Computed values

compound; space group; system; functional; remark; result
Al1 Mn1 Ni1 Ru1; F-43m; -; WC; -; "density of electronic states g(E) within roughly 0.2 eV on either side of the Fermi level 0.659 states/eV per atom; average Fermi velocity 1.580 10⁵ m/s; spin polarization near the Fermi level 71.80 %; largest local magnetic moment (spin contribution) 3.050 Bohr magnetons"
Ga1 Ru1 Sr2; R3m; -; rev-vdW-DF2; -; "density of electronic states g(E) within roughly 0.2 eV on either side of the Fermi level 0.840 states/eV per atom; average Fermi velocity 3.516 10⁵ m/s"
GaAlAsBi; P3m1; on the lattice of GaAlAsSb; r2SCAN meta-GGA; -; density of electronic states g(E) within roughly 0.2 eV on either side of the Fermi level 0.057 states/eV per atom
In7 Pb2; P-31m; -; vdW-DF-C09; doubtful; density of electronic states g(E) within roughly 0.2 eV on either side of the Fermi level 0.461 states/eV per atom
HfPb; Cmcm; -; r2SCAN meta-GGA; -; "density of electronic states g(E) within roughly 0.2 eV on either side of the Fermi level 0.543 states/eV per atom; average Fermi velocity 3.451 10⁵ m/s"
Al2 Ga3 N4 P1; R3m; -; OFR2; -; density of electronic states g(E) within roughly 0.2 eV on either side of the Fermi level 0.067 states/eV per atom
HfZrNb2Ge2; I4mm; -; r2SCAN meta-GGA; -; density of electronic states g(E) within roughly 0.2 eV on either side of the Fermi level 0.477 states/eV per atom
copper aluminum telluride (CuAlTe2); R3m; +4.5% uniaxial strain along [1-100]; LDA (VWN); -; density of electronic states g(E) within roughly 0.2 eV on either side of the Fermi level 0.122 states/eV per atom
Al1 Ga2 Ge2 Ir1 Sc3; Amm2; -; r2SCAN meta-GGA; -; density of electronic states g(E) within roughly 0.2 eV on either side of the Fermi level 0.266 states/eV per atom
B2 In1 Se1 Zr4; P-6m2; -; DFT-LDA; -; density of electronic states g(E) within roughly 0.2 eV on either side of the Fermi level 0.509 states/eV per atom
Ag4 Ni1 Sn1; C2/m; -; AM05; -; density of electronic states g(E) within roughly 0.2 eV on either side of the Fermi level 0.409 states/eV per atom
HfPt4; I4/m; on the lattice of VPt4; HSE06 hybrid DFT; -; density of electronic states g(E) within roughly 0.2 eV on either side of the Fermi level 0.637 states/eV per atom
C1 Mo2 N2 Nb1; Amm2; -; SCAN; -; density of electronic states g(E) within roughly 0.2 eV on either side of the Fermi level 0.323 states/eV per atom
Hf1 Pd5 Zn1; P4/mmm; -; LDA (VWN); -; density of electronic states g(E) within roughly 0.2 eV on either side of the Fermi level 0.540 states/eV per atom
FeB-type zirconium monosilicide; -; -; r2SCAN meta-GGA; -; "density of electronic states g(E) within roughly 0.2 eV on either side of the Fermi level 0.237 states/eV per atom; GH 99.15 GPa; modulus of elasticity (Hill average) 243.5 GPa; E − E(Cmcm) -1.02 meV/atom; ν (Hill average) 0.228; longitudinal acoustic velocity (polycrystalline average) 7.081 km/s"
In1 Ir1 Rh1 Ta1; I-4m2; -; WC; -; "density of electronic states g(E) within roughly 0.2 eV on either side of the Fermi level 0.454 states/eV per atom; average Fermi velocity 2.832 10⁵ m/s"
O1 Sc1 Zr1; P4/nmm; -; HSE06 hybrid DFT; -; "density of electronic states g(E) within roughly 0.2 eV on either side of the Fermi level 0.558 states/eV per atom; GH 71.19 GPa; modulus of elasticity (Hill average) 181.3 GPa; c11 270.2 GPa; c12 68.91 GPa; c13 94.30 GPa"
Al1 Cu2 Ti1; Fm-3m; -; DFT (PBEsol); -; "density of electronic states g(E) within roughly 0.2 eV on either side of the Fermi level 0.422 states/eV per atom; average Fermi velocity 4.985 10⁵ m/s; orientationally averaged unscreened plasma frequency 4.745 eV; direction-averaged resistivity scaling figure of merit (ρ0λ) 11.34 10⁻¹⁶ Ω m²"
Nb2Mo4RhPt; Pmmm; -; DFT-LDA; -; density of electronic states g(E) within roughly 0.2 eV on either side of the Fermi level 1.320 states/eV per atom
Cr3 Ir1 Zr2; R-3m; on the lattice of Zr2V3Ir; HSE06 hybrid DFT; -; density of electronic states g(E) within roughly 0.2 eV on either side of the Fermi level 0.744 states/eV per atom
C54 titanium disilicide; Fddd; -2.4% uniaxial strain along [100]; optB86b-vdW; -; density of electronic states g(E) within roughly 0.2 eV on either side of the Fermi level 0.376 states/eV per atom
Ti6AgSb2; P-62m; -; DFT (PBEsol); -; "density of electronic states g(E) within roughly 0.2 eV on either side of the Fermi level 0.853 states/eV per atom; GH 55.34 GPa; modulus of elasticity (Hill average) 145.0 GPa; c11 206.4 GPa; c12 105.0 GPa; c13 95.04 GPa"
ordered CdGe0.5Si0.5Bi2; I-4; -; r2SCAN meta-GGA; -; density of electronic states g(E) within roughly 0.2 eV on either side of the Fermi level 0.049 states/eV per atom
Hf2 Se3 Ta1 Te3; P3m1; -; r2SCAN meta-GGA; -; density of electronic states g(E) within roughly 0.2 eV on either side of the Fermi level 0.392 states/eV per atom
Mo2 Ni1; I4/mcm; on the lattice of Ta2Ni; HSE06 hybrid DFT; -; density of electronic states g(E) within roughly 0.2 eV on either side of the Fermi level 0.635 states/eV per atom
N1 Pt1 Ta3; Pm-3m; -; r2SCAN meta-GGA; -; density of electronic states g(E) within roughly 0.2 eV on either side of the Fermi level 0.697 states/eV per atom
Ga5 N2 P2 Sb1; R3m; -; DFT (PBEsol); doubtful; density of electronic states g(E) within roughly 0.2 eV on either side of the Fermi level 0.207 states/eV per atom
Ba1 Ge1 In1; P3m1; -; BLYP; -; "density of electronic states g(E) within roughly 0.2 eV on either side of the Fermi level 0.458 states/eV per atom; average Fermi velocity 5.456 10⁵ m/s"
V2CuSi; P4/mmm; on the lattice of V2CuAl; HISS; -; density of electronic states g(E) within roughly 0.2 eV on either side of the Fermi level 0.246 states/eV per atom
ordered YPd2Sn0.5Si1.5; Amm2; -; r2SCAN meta-GGA; -; density of electronic states g(E) within roughly 0.2 eV on either side of the Fermi level 0.411 states/eV per atom
C1 Ni1 Pt1 Y2; P4/mmm; -; r2SCAN+rVV10; -; density of electronic states g(E) within roughly 0.2 eV on either side of the Fermi level 0.434 states/eV per atom
Mn3 Pt2; P4/mmm; -; AM05; "not the ground state; doubtful"; "density of electronic states g(E) within roughly 0.2 eV on either side of the Fermi level 0.820 states/eV per atom; spin polarization near the Fermi level 11.77 %; largest local magnetic moment (spin contribution) 3.630 Bohr magnetons"